{"compound": "Si3Ge (P-4m2) with Te on 4.17% of the Si sites (1.5×10²¹ cm⁻³)", "system": "ordered alloy, periodic array of neutral dopants, site beside 2 Si and 2 Ge, at the undoped r2SCAN lattice, site symmetry mm2, no spin-orbit coupling", "method": "r2SCAN", "remark": "not checked against measurements; another form is close in energy, and other methods may prefer it", "Fermi level above the conduction band edge (undoped host with as many electrons in rigid bands) [eV]": 0.718, "density of states at the Fermi level (undoped host with as many electrons in rigid bands) [per eV per cm³]": 9.8e+21}